Simulation summary

With hybrid DFT (HSE06), we obtain for the (110) surface of TiNb2CN2 in I4/mmm (8.7 Å film) a theoretical VBM–CBM gap of 0.0 eV.
With MS1, we obtain for the (100) Sc4CNO2 surface in I4/mmm (4.5 Å thick) (remark: doubtful: it includes the strain energy of another functional's geometry) a surface formation energy of 1.2 J/m².
With BEEF-vdW, we obtain for the (110) Sc2NiAg surface in P4/mmm (9.0 Å thick) (remark: doubtful: it includes the strain energy of another functional's geometry) a surface formation energy of 1.2 J/m².
Calculations on a neutral aluminum monovacancy (site 2 of 3) in La2Cu3ZnAl4 in P-4m2 (supercell of 30 atoms) with hybrid DFT (HSE06) yield a DOS near EF (about ±0.4 eV) of 0.476 states/eV per atom.
With hybrid DFT (HSE06), we obtain for manganese on the niobium site in D022 NbAl3 (site fraction 1/9) a substitutional energy of 2.1 eV.
Calculations on germanium on the antimony site (next to 2 Al, 1 Ga and 1 In) in InGaAlSb3 in Pm (site fraction 1/12) with DFT (LDA) yield a theoretical energy gap between occupied and unoccupied states of 0.000 eV.
With DFT (LDA), we obtain for neutral antisite rhodium on the germanium sublattice in Mg2RhAl4Ge2 in C2/m (supercell of 36 atoms) a DOS near EF (about ±0.4 eV) of 0.235 states/eV per atom.
Calculations on the (10-10) Ti3W3Al2 surface in R32 (6.1 Å thick) with DFT (r2SCAN) yield a surface formation energy of 2.4 J/m².
With rev-vdW-DF2, we obtain for Bi4Te4SeS in P2/m a heat of formation of -0.3 eV atom⁻¹.
With N12, we obtain for BaCu2InSe2S2 in Fmm2 a heat of formation of -0.6 eV atom⁻¹.
Calculations on the (010) RuBiAs surface in P21/c (9.7 Å thick) with rev-vdW-DF2 yield a theoretical VBM–CBM gap of 0.0 eV.
Calculations on CsMnBiCl6 in P312 with HSE06+SOC yield a theoretical largest Eg near the Fermi energy of 3.751 eV, a theoretical energy gap between occupied and unoccupied states of 3.751 eV, a maximum local spin moment of 4.557 μB and a maximum absolute local orbital moment of 0.001 μB.